First-principles data

r2SCAN meta-GGA gives the (110) surface of ScZrN2 in P4/mmm (remark: on (110), O next to Zr, H to N) a r2SCAN final-state (FS) energy of H2O split into neighbouring adsorbates of -0.96 eV.
G0W0 from r2SCAN (with r2SCAN's spin-orbit coupling added) gives BiOS in I4/mmm a calculated Eg^dir (G0W0+SOC) of 1.55 eV and a smallest vertical gap minus band gap by single-shot GW including spin-orbit effects of 0.52 eV.
GGA-PBEsol predicts that LaIn2Bi in P4/mmm has a bulk modulus B0 of 56 GPa.
r2SCAN+rVV10 predicts that In24RhAs7Se48 in P1 has a ρ of 5.47 g/cm^3, a formation energy ΔEcp relative to the most competing phases of 45 meV/atom and an atomisation energy per atom of 3.27 eV atom⁻¹.
HSE06 hybrid DFT gives ZnCrP2O7 in P-1 a calculated smallest valence-to-conduction band separation at the same k-point of 4.35 eV, a ρ of 3.91 g/cm^3 and a formation energy ΔEcp relative to the most competing phases of 26 meV/atom.
r2SCAN meta-GGA predicts that MnFeGa2 in Pmmm has a G-modulus of 69 GPa and a Young's modulus of 173 GPa.
r2SCAN meta-GGA predicts that BaCa2O3 in P-3m1 has a volume of 16.0 Å³ per atom.
r2SCANh gives Sn2NbAsP6O24 in R3 a volume of 13.0 Å³ per atom.
r2SCAN meta-GGA gives LiCaZn2Ge2 in P-3m1 a G-modulus of 35 GPa and a Young's modulus of 88 GPa.
r2SCAN meta-GGA predicts that interstitial Cu in hexagonal Pd2Ge in P-62m has an Eb of one added Cu atom of -0.63 eV, a volume change on inserting one Cu atom of 15.4 Å3 and a total magnetic moment of the cell with one extra Cu atom relative to the pristine cell of 0.00 μB.
r2SCAN meta-GGA predicts that the (001) surface of Cu2HgSnS4 in I-42m has an IP of 5.14 eV.
r2SCAN+rVV10 gives the (11-21) surface of LaIr3Ge2 in P6/mmm an E_vac − EF of 4.37 eV.
the study of a defect (r2SCAN+rVV10, against HSE06's band edges) predicts that the H interstitial (H_i) in AgIn2AsS2 in I-4m2 has an E_form (mid-gap Fermi level, growth conditions favoring the defect) of 0.92 eV.
G0W0 with spin-orbit coupling predicts that BiAlTeO6 in P312 has a calculated energy band gap of 4.01 eV.
r2SCAN meta-GGA predicts that the (210) surface of TaReSi in Pnma has a meta-GGA (r2SCAN) adsorption energy for *F of -1.642 eV.
r2SCANh gives Mg15ZnSn16P32 in I-4 a calculated energy band gap of 2.21 eV.
HSE06 hybrid DFT gives Ag2GeO3 in P212121 an E_form of -0.89 eV atom⁻¹.
r2SCAN meta-GGA predicts that the (14-50) facet of TcFe12 in R-3 has an E_vac − EF of 4.20 eV.
r2SCAN meta-GGA gives Ti2SiAsTe2 in P-4m2 a bulk modulus B0 of 40 GPa.
r2SCAN meta-GGA gives the (100) facet of Mn13Fe3 in Amm2 a surface energy of 1.73 J m-2.
r2SCAN meta-GGA gives Sc2PtGe in Amm2 a magnetic moment of 0.00 μB per atom.
r2SCAN meta-GGA gives the (100) facet of Nb14S5 in Pnma an E_vac − EF of 4.25 eV.
the study of adsorption in BEEF-vdW (on RPBE's structures) predicts that the (112) facet of ZrPd5Si in P4/mmm (slab: large) has a Bayesian error estimate σ for the adsorption energy of oxygen (BEEF-vdW) of 0.17 eV.
r2SCAN meta-GGA predicts that LaRhIn in P-62m has a bulk modulus B0 of 91 GPa.